First-principles data

KGeO6I in P312, #149
functional: PBEsol
bulk elastic modulus: 59 GPa

Y2Ge2O7 in C2/m, #12, +1% equibiaxial strain in (001)
functional: evGW0@r2SCAN
computed bandgap energy: 6.72 eV